First-principles data

[AM05] TlAlPAs (I4₁md): density of states N(E) averaged over approximately EF ± 0.2 eV = 0.401 states/eV per atom
[GGA-PBEsol] lanthanum manganese platinum arsenide (La₂MnPt₃As₄) (P4̄m2), spins ferromagnetic: volume per atom = 19 A^3/atom
[SCAN] L12 Pt3Ag (Pm-3m), +1.5% uniaxial strain along [111]: density of states N(E) averaged over approximately EF ± 0.2 eV = 0.865 states/eV per atom, ⟨vF⟩ = 4.142 10⁵ m/s
[HSE06] Mg4ZnSeTe4 (Cm), +0.75% biaxial strain in the (001) plane (remark: doubtful): hole effective mass (harmonic mean over directions) = 0.420 m₀
[r2SCAN50] PtZr₃S₆Se₂ (R3̄m), +1.6% uniaxial strain along [0001], other dimensions held: calculated direct band gap = 3.550 eV
[WC] Ag-Cu-Al compound Ag₄CuAl₅ (P4/mmm): density of states N(E) averaged over approximately EF ± 0.2 eV = 0.376 states/eV per atom
[GGA-PBEsol] NpPt2 (Fd-3m): D_calc = 19.22 g/cc, average nearest-neighbor distance ⟨dNN⟩ = 2.830 Å, a = 7.568 Å, average distance from the Pt site to its 6 nearest neighbors = 2.676 Å
[GGA-PBEsol] ordered Al₀.₂₅In₀.₇₅N (Amm2): hole effective mass (harmonic mean over directions) = 0.320 m₀
[r²SCAN] Au-In-Sn compound Au₂InSn (P4/mmm) (remark: doubtful): ⟨vF⟩ = 9.413 10⁵ m/s
[GW (G0W0@PBEsol)] gold chloride (AuCl₃) (P2₁/c), at 1 GPa: calculated E_gap = 2.6 eV
[r2SCAN0] SbAs₃Te₆ (P2₁/m): calculated E_gap = 1.4 eV
[GGA-PBEsol] barium bismuth oxide (BaBiO₃) (Pm3̄m): calculated E_gap = 0.0 eV
[MACE-MPA-0 (machine-learned potential)] beryllium cadmium mercury telluride (BeCdHgTe₃) (P3m1): Hill-averaged shear modulus GH = 13.90 GPa, Hill-averaged Young's modulus = 37.37 GPa, elastic stiffness constant C11 = 60.46 GPa, elastic stiffness constant C12 = 31.37 GPa, elastic stiffness constant C13 = 25.09 GPa, elastic stiffness constant C33 = 77.05 GPa
[r2SCAN-L] HfTiAsSb (P3m1), P3m1 order with 25% unlike pairs: density of states N(E) averaged over approximately EF ± 0.4 eV = 0.622 states/eV per atom
[r²SCAN] Hf-Zr-Co-Sn compound Hf₂Zr₄CoSn₂ (Amm2) (remark: without LO-TO splitting): highest Γ-point phonon frequency = 214 cm^-1
[r²SCAN] indium zinc nitride (In₂ZnN) (Cmcm), -1.5% uniaxial strain along [100]: volume per atom = 17 A^3/atom
[rev-vdW-DF2] Hf₂Zr₂S₅Se₃ (Pm), +4.5% shear strain between [100] and [010] (remark: doubtful: the gap is so narrow that the bands may be inverted): hole effective mass (harmonic mean over directions) = 0.259 m₀
[LDA] Pb3Au2Zn2P4 (P-3m1), +3.6% shear strain between [11-20] and [0001]: density of states N(E) averaged over approximately EF ± 0.4 eV = 0.211 states/eV per atom, E(ε) − E(0) = 2.476 meV atom⁻¹, tangential stress = 1.032 GPa
[GGA-PBEsol] FeSbSe (P21/c), +2.4% biaxial strain in the (001) plane: calculated E_gap = 0.4 eV
[PET-OMat-S (machine-learned potential)] Fe-Co-Mn compound Fe₂CoMn₃ (P2/m), at 8 GPa: volume per atom = 10 A^3/atom
[r²SCAN] GeS₂ (I4̄2d), +3% uniaxial strain along [001]: E(ε) − E(0) = 1.170 meV atom⁻¹, stress along the uniaxial loading direction (positive for tension) = 0.530 GPa
[GGA-PBEsol] Cu-In-Bi compound CuIn₂Bi (R3m), +2.4% biaxial strain in the (0001) plane, other dimensions held: density of states N(E) averaged over approximately EF ± 0.2 eV = 0.450 states/eV per atom, ⟨vF⟩ = 8.899 10⁵ m/s, ⟨σ∥⟩ (tension positive) = 2.700 GPa
[vdW-DF2] ZnY₂GeN₄ (I4̄2m): θD from elastic constants = 343.5 K
[SCAN+rVV10] AgAlSiTe₄ (I4̄): effective mass of electrons = 0.44 m₀